DFT results

When Sn(Si) (q = 0) (site 2 of 2) in SnGeSi2O8 in Cmm2 (24-atom simulation cell, with respect to the elemental phases) is calculated with revPBE (remark: doubtful: it includes the strain energy of another functional's geometry), the formation energy is 3.84 eV. When the Li3Ga2AlO6(100) surface in C2/m (4.3 Å slab) is calculated with DFT (LDA), the ionization potential is 5.20 eV. When Si(Mg) (q = 0) (6-fold site) in Mg4SnSiO8 in P2/m (28-atom simulation cell, with respect to the elemental phases) is calculated with DFT-PBE, the formation energy is 4.99 eV. We ran DFT-PBE on K4Pb2P2BrCl in Immm (remark: doubtful: the k-mesh, or the interpolation on it, may be too coarse) and found that its highest zone-centre vibration of the computed cell is 278.3 cm⁻¹.